Within r2SCAN+rVV10, the Wulff shape of antipolar orthorhombic (Pbca) Hf0.5Zr0.5O2 (long axis a, with water at a chemical potential of -1.0 eV from a free molecule's energy at 0 K, built from the faces (001), (010), (011), (100), (201), (210), (211)) (remark: not checked against measurements) is found to have an A_(211)/A_tot of 26 %, an A_(100)/A_tot of 8 %, an A_(001)/A_tot of 12 %, an A_(010)/A_tot of 6 %, an A_(011)/A_tot of 11 % and an A_(201)/A_tot of 8 %.
Within r2SCAN+rVV10, the Wulff shape of antipolar orthorhombic (Pbca) ZrO2 (long axis a, with water at a chemical potential of -1.5 eV from a free molecule's energy at 0 K, built from the faces (001), (010), (011), (100), (201), (210), (211)) (remark: not checked against measurements) is found to have an A_(211)/A_tot of 47 % and an A_(100)/A_tot of 6 %.